{"compound": "TiNb2CN2", "space_group": "I4/mmm", "method": "GGA-PBEsol", "formation energy [eV per atom]": -1.19}
{"compound": "Zr₃AlC", "space_group": "Pm3̄m", "method": "DFT-LDA", "formation energy [eV per atom]": -0.59}
{"compound": "Be₂Zn₄Se₂Te₃S", "space_group": "Cm", "method": "HSE06 hybrid DFT", "formation energy [eV per atom]": -0.71}
{"compound": "TaW₂Mo₂", "space_group": "I4/mmm", "method": "MACE-MPA-0 (machine-learned potential)", "formation energy [eV per atom]": -0.08}